formula; case; method; remark; result
splitting of the Si(OH)F-Si bond by F⁻ at a (100)-type edge atom of a water-solvated ten-atom silicon cage with dangling bonds saturated by hydrogen; with 3 extra explicit water molecules and 1 M etchant, via an associative route; ωB97M-V/C-PCM//B3LYP-D4; "this method missed its lab check; no saddle was found, so a constrained structure stands in for it"; Gibbs energy change from the separated reactants to transition state 2 (Si–Si bond scission) at 25 °C 7.9 kJ mol⁻¹
aqueous cleavage of the Si-N bond of Si(NH2)2-NH in the ring Si(NH2)2NH(SiH2NH) (a cluster model of silicon nitride) by HF with H3O⁺; reactants plus 3 explicit H2O, preformed etchant complex conc. 1 M, associative mechanism; r²SCAN-D4/SMD//B3LYP-D4; "this method missed its lab check; in ωB97M-V/SMD it lies below a neighboring minimum, so is no barrier from that side"; G(TS2) − G(separated reactants) for H transfer at 25 °C -74.7 kJ mol⁻¹
reaction of the HF2⁻ anion with SiH2(OH)–Ge(GeH3)3 (model compound for SiGe) that cleaves the Si–Ge linkage in water; with 3 extra explicit water molecules and 1 M etchant, via an associative route; PBE0-D3(BJ)/SMD//B3LYP-D4; "this method missed its lab check; in ωB97M-V/SMD it lies below a neighboring minimum, so is no barrier from that side; the vibrations don't confirm a saddle"; Gibbs free energy change ΔG on going from the separated reactants to the second TS (Si–Ge scission) at 25 °C 36.7 kJ mol⁻¹
B–O bond cleavage in B(OH)2-OSi(OH)3 (a borosilicate glass cluster model) by HCl in aqueous solution; reactants plus 3 explicit H2O, preformed etchant complex conc. 1 M, associative mechanism; ωB97M-V/SMD//B3LYP-D4; "this method missed its lab check; in ωB97M-V/SMD it lies below a neighboring minimum, so is no barrier from that side"; G(TS2) − G(separated reactants) for H transfer at 25 °C 76.6 kJ mol⁻¹